## RbBiMo2O8 (P-3m1)
r²SCAN results
average volume per atom: 20.5 Å³/atom